First-principles data

- GaInFe<sub>4</sub> (space group P-3m1), superlattice with 1/1 periodicity: DFT (LDA) net spin moment 1.42 μB per atom
- CrHfZrSe (space group Pmma), superlattice with 2/2 periodicity: DFT-r2SCAN net spin moment 0.73 μB per atom